Simulation summary

Within HSE06-D3(BJ)//r2SCAN+rVV10, the etch step (*O)Si(OH)3 + H2O(g) → *OH + Si(OH)4(g) (H2O breaking the last Si-O back bond, with a neighbouring group of the surface as the proton's relay; once the site has reacted with 2 H2O) on amorphous SiO2 with 4.1 OH per nm² (at the Si that starts bonded to O at 1.61, O at 1.61, O at 1.63 and O at 1.65 Å, whose 1.63 Å bond breaks, 1.45 nm² cell) (remark: r2SCAN+rVV10 missed its lab check on barriers; one patch of a glass that a learned potential made; one site of one small amorphous model; the surface is metastable, as it has a lower form) is found to have an E(TS) − E(adsorbed reactants) of 1.50 eV, a barrier height relative to the separated reactants of 0.81 eV, a reverse barrier from the adsorbed products of 1.04 eV and an effective activation energy Ea,eff (largest rise from any state to any subsequent state, desorption included) of 1.56 eV.
The etch step (*Si)2(*SiH)Si(OH) + HBr(g) → (*Si)2(*SiH)SiBr + H2O(g) (HBr replacing OH) on Si(100)-(2×1), with one OH and one H on each dimer, and every OH on the same side of the row (1.18 nm² cell) was studied in RPBE//r2SCAN+rVV10 (remark: r2SCAN+rVV10 missed its lab check on barriers; a higher saddle may lie on the way; the saddle covers only a later part of the step), where its activation energy from the initial state equals 0.46 eV, its TS energy relative to separated reactants equals 0.59 eV and its Ea,overall (largest rise from any state to a later one, incl. desorption) equals 0.67 eV.